Simulation summary

Task: estimate the ωB97M-V//r²SCAN+rVV10 result for the etch step (*Ge)2(*GeH)Ge(SH) + HF(g) + H2O(g) → (*Ge)2GeF(SH) + *GeH2 + H2O(g) (HF breaking the Ge-Ge dimer bond, with H2O as the proton's relay) on Ge(100)-(2×1) with one SH and one H on each dimer, all SH on the same side of the dimer row (site Ge, bonds at the start: S 2.26 Å, Ge 2.45 Å, Ge 2.46 Å, Ge 2.50 Å, 1.28 nm² cell) (remark: not checked against measurements).
Answer: total co-adsorption energy of the two molecules in the initial state, negative for binding -1.06 eV, energy of the separated products relative to the separated reactants -0.46 eV, reaction energy from the separated reactants to the adsorbed products, before desorption -0.83 eV and product desorption energy 0.36 eV

Q: What does HSE06-D3(BJ)//r²SCAN+rVV10 give for the etch step (*O)3Si(OH) + HF(g) + H2O(g) → (*O)2SiF(OH) + *OH + H2O(g) (HF breaking the Si-O back bond, with H2O as the proton's relay) on amorphous SiO2 with a surface concentration of 1.4 free –OH sites/nm² (scission of the 1.66 Å bond at the Si with starting Si-O bonds of 1.62, 1.63, 1.65 and 1.66 Å, in-plane cell area 1.45 nm²) (remark: not checked against measurements; one patch of a glass that a learned potential made; one site of one small amorphous model; the surface is metastable, as it has a lower form)?
A: The energy change on co-adsorbing the two unreacted molecules (negative means bound) is -1.23 eV.